Compound	Theory	Si-F distance in the transition state (breaking bond) [Å]	Magnitude of the transition state's imaginary frequency (rigid slab) [cm-1]	Net Bader charge on the adsorbate in the transition state [e]	Zero-point correction to the forward barrier [eV]
cleavage of adsorbed SiF$_2$N(CH$_3$)$_2$ into adsorbed SiFN(CH$_3$)$_2$ and one F adatom on the Si-terminated (021) face of TiSi$_2$ in the C49 structure (lattice constants ordered a < c < b)	rev-vdW-DF2	2.20	184	-0.99	-0.04